Compound, Space group, Theory, Quadrupole coupling size (Co) [MHz], Highest NQR line (Co) [MHz]
B2CoNb, "Pnma, no. 62", r2SCAN, 54.3, 11.1